Calculated properties

Task: estimate the PET-MAD (a learned potential) result for Si migration along Si³⁺–O–Hf (Hf substituting for Si⁴⁺) at the Si(110)/SiO2 interface under -0.1% strain (model A, crossing 1, Si–O–Si angle 125°).
Answer: formation energy E_f relative to the atom in bulk crystalline Si 3.34 eV and net energy change on hopping 0.740 eV

Task: estimate the HSE06 result for the Cs hop NH (O site) → Si⁴⁺ → O in a-SiO2 (model A, around site 116, Si-O-Si = 154° and 141°).
Answer: formation energy E_f relative to the atom in bulk crystalline Si -5.14 eV, net energy change on hopping 1.34 eV and energy barrier for the hop 2.75 eV

Q: What does HSE06 give for As migration along Si³⁺–O–Si³⁺ at a rough Si(001)/SiO2 interface (across site 21, Si–O–Si angle 146°)?
A: The formation energy E_f relative to the atom in bulk crystalline Si is 4.42 eV, the net energy change on hopping is -0.571 eV and the energy barrier for the hop is 0 eV.

Task: estimate the PET-MAD (a learned potential) result for Na hopping along O-Bi(for Si⁴⁺)-CH2(for O) in amorphous SiO2, model D (around 16: Si-O-Si 115° and 123°).
Answer: formation energy E_f relative to the atom in bulk crystalline Si -4.53 eV and net energy change on hopping 0.931 eV

Q: What does HSE06 give for a single P atom hopping along the O-Si⁴⁺-O unit at site 5, with Si-O-Si bond angles of 129° and 154°, in model C of the +2.4%-strained SiO2/Si(110) interface?
A: The formation energy E_f relative to the atom in bulk crystalline Si is 2.94 eV and the net energy change on hopping is -0.507 eV.

Q: What does PET-MAD (a learned potential) give for the Si(001)/SiO2 interface (model A, ε = +3.0%) with Ge hopping via O-Ge_Si-O around site 1 (Ge substituting for Si⁴⁺, θ(Si-O-Si) = 118°, 132°)?
A: The formation energy E_f relative to the atom in bulk crystalline Si is 1.94 eV and the net energy change on hopping is 0.228 eV.

Task: estimate the PET-MAD (a learned potential) result for the interfacial O-Si⁴⁺-O hop of C in Si(110)/SiO2 (model D, site 18, θ(Si-O-Si) = 130°, 127°).
Answer: formation energy E_f relative to the atom in bulk crystalline Si 4.53 eV and net energy change on hopping -0.309 eV

Task: estimate the PET-MAD (a learned potential) result for the interfacial Pb hop in Si(110)/SiO2 (model A, path Si¹⁺-O-Sn with Si⁴⁺ replaced by Sn, across #8, Si-O-Si = 135°, strain ε = -0.1%).
Answer: formation energy E_f relative to the atom in bulk crystalline Si -1.39 eV and net energy change on hopping 0.821 eV

Q: What does HSE06 give for Ge hopping along Si¹⁺-Sn(for Si²⁺)-O at a Si(110)/SiO2 interface, model D (entry 71: Si-Si 2.49 Å, Si-O-Si 163°) at +2.0% strain?
A: The formation energy E_f relative to the atom in bulk crystalline Si is 2.86 eV and the net energy change on hopping is -1.32 eV.

Q: What does PET-MAD (a learned potential) give for Ga hopping along Si³⁺-O-Si⁴⁺ at a Si(111)/SiO2 interface, model A (across 33: Si-O-Si 149°) at -3.8% strain?
A: The formation energy E_f relative to the atom in bulk crystalline Si is 4.39 eV and the net energy change on hopping is 0.710 eV.

Q: What does HSE06 give for C migration along S_O-Si⁴⁺-O at the Si(110)/SiO2 interface under -0.1% strain (model A, around site 6, Si-O-Si angles 128° and 138°)?
A: The formation energy E_f relative to the atom in bulk crystalline Si is 3.35 eV and the net energy change on hopping is 1.26 eV.

Q: What does PET-MAD (a learned potential) give for K migrating along O-Si⁴⁺-O in a-SiO2 (model D, around site 14, Si-O-Si angles 115° and 120°)?
A: The formation energy E_f relative to the atom in bulk crystalline Si is -7.43 eV and the net energy change on hopping is 0.977 eV.

Task: estimate the PET-MAD (a learned potential) result for C migration along O-Si⁴⁺-NH (NH substituting for O) at a thick Si(001)/SiO2 interface under +6.0% strain (model A, site 18, Si-O-Si angles 136° and 129°).
Answer: formation energy E_f relative to the atom in bulk crystalline Si 4.18 eV and energy barrier for the hop 2.53 eV

Task: estimate the HSE06 result for Si hopping along O-Ge(for Si⁴⁺)-CH2(for O) at a Si(111)/SiO2 interface, model A (around 16: Si-O-Si 139° and 152°).
Answer: formation energy E_f relative to the atom in bulk crystalline Si 3.00 eV and net energy change on hopping 0.526 eV

Q: What does HSE06 (VASP, on relaxed structures) give for Ar hopping along Si⁰-Si²⁺-O at a Si(001)/SiO2 interface, model A (entry 15: Si-Si 2.34 Å, Si-O-Si 138°) at +5.0% strain?
A: The formation energy E_f relative to the atom in bulk crystalline Si is -1.27 eV and the energy barrier for the hop is 0.439 eV.

Task: estimate the HSE06 (CP2K, on relaxed structures, mesh: 4) result for Si hopping along Si⁰-Si²⁺-O at a Si(001)/SiO2 interface, model B (entry 46: Si-Si 2.34 Å, Si-O-Si 150°) at +7.0% strain.
Answer: formation energy E_f relative to the atom in bulk crystalline Si 3.18 eV and net energy change on hopping 0.073 eV